Simulation summary

RPBE on r2SCAN geometries gives Sc replacing Ru in Ru2Al3 (I4/mmm) (remark: not checked against measurements) a solution energy of Sc relative to bulk Sc and bulk Ru of 1.30 eV. PBEsol on r2SCAN geometries gives Sc replacing Si in RuSi (Pm-3m) (chemical-potential range limited by precipitation of the pure elements or by vacancies forming spontaneously, without other compounds as competing phases) (remark: not checked against measurements) a defect formation energy of dissolved Sc, Ru-rich chemical potentials, bulk Sc reference of -1.62 eV and a defect formation energy of dissolved Sc, Si-rich chemical potentials, bulk Sc reference of -0.70 eV. PBEsol on r2SCAN geometries gives Mg on Si's site in Ti5Si3 (P63/mcm) (remark: not checked against measurements) a solution energy of Mg relative to bulk Mg and bulk Si of 3.74 eV. RPBE on r2SCAN geometries gives interstitial Nb in Ta2AlC (P63/mmc) (remark: not checked against measurements; it pushes an atom of Al off its site) a dissolution energy of Nb, referenced to bulk Nb of 2.72 eV. DFT (r2SCAN) predicts that Zn_i in a-Si:H ([H] = 10 at.%) (defect charge 0, energetically preferred site of each cell, arithmetic mean over cells) (remark: not checked against measurements; a learned potential made the glass; the glass settled further in some cells) has an E_sol (ref. bulk Zn) of -0.12 eV and an E_sol vs. isolated Zn atom of -1.60 eV. DFT (r2SCAN) gives the Au interstitial in Mo3Si (Pm-3n) (remark: not checked against measurements; it pushes an atom of Si off its site) a dissolution energy of Au, referenced to bulk Au of 7.49 eV. DFT (r2SCAN) predicts that carbon trapped by the tungsten vacancy in WSi2 (I4/mmm) (C coordinated by 5 Si, vacancy formation energy included, referenced to diamond and elemental W) (remark: not checked against measurements; vacancy energies converge slowly with the cell's size in this crystal) has an energy of solution ΔE_sol (ZPE not included) of 6.01 eV. DFT (r2SCAN) predicts that Hf on Ta's site in Ta5N6 (P63/mcm) (the lowest of the inequivalent sites) (remark: not checked against measurements; the ideal crystal is unstable in this method) has a solution energy of Hf relative to bulk Hf and bulk Ta of -1.97 eV. DFT (r2SCAN) predicts that a single interstitial Pd atom in a-TiSi (atom relaxed after insertion at the largest voids, unweighted mean over sites) (remark: not checked against measurements; a learned potential made the glass) has an E_sol (ref. bulk Pd) of -0.72 eV. optB86b-vdW on r2SCAN geometries gives Pt replacing Nb in Nb4N3 (I4/mmm) (lowest-energy inequivalent site, rich limits bounded by the elemental phases or spontaneous vacancy formation, competing compounds not considered) (remark: not checked against measurements) a defect formation energy of dissolved Pt, Nb-rich chemical potentials, bulk Pt reference of 3.01 eV and a defect formation energy of dissolved Pt, N-rich chemical potentials, bulk Pt reference of 1.00 eV. DFT (r2SCAN) gives the Ge interstitial in WC (P-6m2) (remark: not checked against measurements; it pushes an atom of C off its site) a dissolution energy of Ge, referenced to bulk Ge of 9.10 eV. PBEsol on r2SCAN geometries gives Pd on C's site in Ta2C (P-3m1) (rich limits set by the pure elements or spontaneous vacancies, ignoring other compounds) (remark: not checked against measurements) a defect formation energy of dissolved Pd, Ta-rich chemical potentials, bulk Pd reference of 4.76 eV and a defect formation energy of dissolved Pd, C-rich chemical potentials, bulk Pd reference of 6.76 eV.